At the r²SCAN on HSE06 geometries level, a pair made of a scandium dopant on a hafnium site and an yttrium dopant on a hafnium site in monoclinic HfO2 (spin-1/2 center with charge -1 and roughly C1 symmetry) (remark: this charge is never the stable one) shows a net spin magnetization summed over all Hf sites of -0.04 electrons, a net spin magnetization summed over all O sites of 1.05 electrons, a net spin magnetization summed over all Sc sites of -0.01 electrons and a net spin magnetization summed over all Y sites of 0.00 electrons.
According to HSE06, substitutional N on an O site near the amorphous Al2O3/amorphous InGaZnO4 interface (5.2 Å from interface 2 in a-Al2O3, coordinated by 3 Al) (remark: one site in one model) has a total spin magnetisation in charge state +1 of 0.00 μB, a shortest interatomic distance from the N atom to a bonded neighbour, O, charge state +1 of 1.548 Å and an intrinsic atomic orbital (IAO) partial charge of N in charge state +1 of -0.67 e.
At the r²SCAN+rVV10 level, the fluorinated (110) face of rutile-phase GeO2 with, per square nanometer, 5.6 terminal and 5.6 bridging fluorine atoms and an additional 1.9 adsorbed HF (A = 1.07 nm² per surface cell) (remark: from a provisional projection; sensitive to the slab's thickness) shows a mean ICOHP per H–F bond, added H with 1 F neighbours of -9.32 eV and an avg. H-F bond order from ICOBI, added H on 1 F of 0.67.
At the r2SCAN level, Br migration by the interstitial mechanism in RuSi (Pm-3m) (on the way Br takes a site of Si and pushes that atom out, at the highest saddle for diffusion in three dimensions, Br next to 3 Si and 6 Ru, host Si displaced off the lattice sites) (remark: rough, from a coarse k-mesh) shows a trace of the relaxation volume tensor of 34.2 Å³.